First-principles data

At the HSE06 level, technetium at the gallium position in gallium nitride (GaN) (charge +1, spin 1/2, about Cs symmetry, nucleus: Tc with 4 N at 1.92 to 2.01 Å, part of the defect and with the most spin) (remark: transition-metal guests' couplings missed their lab check; the orbital term is left out, and may be large) shows a smallest-magnitude principal value of the ⁹⁹Tc hyperfine tensor of -19.6 MHz, an intermediate-magnitude principal value of the ⁹⁹Tc hyperfine tensor of -363 MHz, a ⁹⁹Tc HFC tensor principal component (largest in magnitude) of -415 MHz and a core spin-polarization term in the contact hyperfine coupling of technetium-99 of -73.2 MHz.